PET-MAD, by classical dynamics predicts that monoclinic Al2 La2 Si3 (C2/m) (temperature: 1200) has a mean CLTE, 300 K to 1200 K (MD, universal potential) of 12.6 ×10⁻⁶ K⁻¹.